PBEsol on HSE06 geometries gives a nearest-neighbor Ge_Si–Cr_i pair in diamond cubic Si (space group Fd-3m) (charge +1, spin 5/2, about C2v symmetry, nucleus: Si with 4 Si at 2.35 to 2.36 Å, 4.53 Å from the atom with the most spin, mean of 4 alike) an integrated spin magnetization in the atom's Voronoi volume of 0.011 electrons.